DFT-PBEsol predicts that Li<sub>2</sub>InBS<sub>4</sub> in Ama2 has a theoretical density of 3.008 g cm⁻³, an average nearest-neighbor distance of 2.104 Å, a length of lattice vector a of 7.843 Å, a b lattice parameter of 7.897 Å and a unit-cell parameter c of 9.546 Å.
DFT-PBEsol gives NiSn in Pm-3m a theoretical density of 9.377 g cm⁻³, an average nearest-neighbor distance of 2.733 Å, a length of lattice vector a of 3.155 Å and an average Sn-site bond length (12 nearest neighbors) of 2.873 Å.